a single fluorine atom on the (110) face of rhodium was studied in DFT-PBEsol, where its shortest distance to an Rh atom at the transition state of the lowest-barrier hop equals 1.92 Å, its height h at the TS of the most favorable hop, above the top atom of the clean surface equals 1.91 Å, its net Bader charge at the saddle point of the lowest-energy hopping path equals -0.58 e and its magnitude of the adatom's Hirshfeld magnetic moment (spin only) at the easiest hop's transition state equals 0.00 Bohr magnetons.